Simulation summary

crystal & symmetry & system & theory & intercalation voltage for one added Zn atom [V] & partial atomic volume of a single added Zn atom [Å³] & total magnetic moment of the cell with one extra Zn atom relative to the pristine cell [Bohr magnetons] \\
\hline
Lu$_{2}$Ge$_{2}$O$_{7}$ & No. 12 & Zn$_{i}$ defect & DFT (r2SCAN) & -1.20 & 9.5 & 0.00 \\
strontium zirconium oxide Sr$_{4}$Zr$_{4}$O$_{11}$ & No. 6 & Zn$_{i}$ defect & DFT (r2SCAN) & -1.86 & 15.6 & 0.00 \\